Calculated properties

r2SCAN+rVV10 gives amorphous Si₂N₂O whose surface holds 1.7 NH₂, 3.4 OH and 3.4 NH per nm², following adsorption of 0.8 HF per nm² (simulation cell with a 1.18 nm² cross-section parallel to the surface) (remark: a rebuilt layer, which a real surface needn't reach; from a provisional projection; one patch of a glass that a learned potential made; the starting surface has a lower form) a mean ICOHP of the intact back bonds to N, O before the modification (surface Si bonded to 1 F of the added atoms) of -8.08 eV and a mean ICOHP of the intact back bonds to N, O after the modification (surface Si bonded to 1 F of the added atoms) of -8.43 eV.